Calculated properties

DFT-HSE06 predicts that a Hg-for-Ge substitution (HgGe) in rutile germanium dioxide (net spin 2 μB at charge 0 and 1 μB at charge -1) (remark: such energies were too low in their lab check) has a vertical optical emission energy, conduction band to defect, charge 0 before capture of 1.25 eV, an E_opt (vertical), electron photoionization to the conduction band from charge -1 of 2.91 eV, a vertical PL energy, valence band hole captured by the defect at q = -1 of 0.86 eV and an E_opt (vertical), hole photoionization to the valence band from charge 0 of 2.52 eV.

HISS gives a Zn-for-In substitution (ZnIn) in bixbyite indium oxide (No. 206) (on the In site with 6 O neighbours at a mean 2.19 Å, net spin 1 μB at charge 0 and 0 μB at charge -1, in a metastable form at charge 0) (remark: the same atoms are lower as another defect; such values missed their lab check) a vertical optical emission energy, conduction band to defect, charge 0 before capture of 0.79 eV and an E_opt (vertical), electron photoionization to the conduction band from charge -1 of 3.26 eV.

HISS predicts that a P-for-N substitution (PN) in wurtzite aluminum nitride (No. 186) (net spin 0 μB at charge +4 and 1 μB at charge +3) (remark: it has rearranged away from the named sites; the same atoms are lower as another defect; a lower electronic state was found; an unsure charge correction; such values missed their lab check) has a vertical optical emission energy, conduction band to defect, charge +4 before capture of 3.24 eV and an E_opt (vertical), hole photoionization to the valence band from charge +4 of 3.38 eV.

HISS predicts that a Cu-for-Zn substitution adjacent to H at an interstitial site (Cu_Zn–Hᵢ) in B4 zinc oxide (net spin 1 μB at charge +1 and 0 μB at charge 0) (remark: such values missed their lab check) has a vertical optical emission energy, conduction band to defect, charge +1 before capture of 0.33 eV, an E_opt (vertical), electron photoionization to the conduction band from charge 0 of 2.30 eV, a vertical PL energy, valence band hole captured by the defect at q = 0 of 1.16 eV and an E_opt (vertical), hole photoionization to the valence band from charge +1 of 3.13 eV.

HISS gives a vacancy on the Y sublattice (VY) in cubic yttrium oxide (on the Y site with 6 O neighbours at a mean 2.28 Å, net spin 1 μB at charge 0 and 0 μB at charge -1) (remark: one charge is never the lowest (negative U); such values missed their lab check) a vertical optical emission energy, conduction band to defect, charge 0 before capture of 2.16 eV and an E_opt (vertical), electron photoionization to the conduction band from charge -1 of 5.55 eV.

HISS predicts that a Cr-for-Ti substitution (CrTi) in antiferrodistortive strontium titanate (net spin 1 μB at charge +1 and 2 μB at charge 0) (remark: depends on the cell's size; may include a distortion of the host itself; such values missed their lab check) has a vertical optical emission energy, conduction band to defect, charge +1 before capture of 1.80 eV and an E_opt (vertical), hole photoionization to the valence band from charge +1 of 2.26 eV.

DD-r2SCAN predicts that Te at a substitutional site adjacent to C at an interstitial site (Te_Si–Cᵢ) in diamond cubic silicon (net spin 1 μB at charge +1 and 0 μB at charge 0) (remark: such values missed their lab check) has a vertical optical emission energy, conduction band to defect, charge +1 before capture of 0.46 eV, an E_opt (vertical), electron photoionization to the conduction band from charge 0 of 0.65 eV, a vertical PL energy, valence band hole captured by the defect at q = 0 of 0.50 eV and an E_opt (vertical), hole photoionization to the valence band from charge +1 of 0.69 eV.

DD-r2SCAN gives a C-for-O substitution adjacent to a vacancy on the O sublattice (CO–VO) in monoclinic hafnium oxide (No. 14) (on the O site with 4 Hf neighbours at a mean 2.20 Å and the O site with 3 Hf neighbours at a mean 2.08 Å, net spin 0 μB at charge +2 and 1 μB at charge +1, in a metastable form at charge +1) (remark: it has rearranged away from the named sites; one charge is never the lowest (negative U); such values missed their lab check) a vertical optical emission energy, conduction band to defect, charge +2 before capture of 0.47 eV and an E_opt (vertical), electron photoionization to the conduction band from charge +1 of 3.11 eV.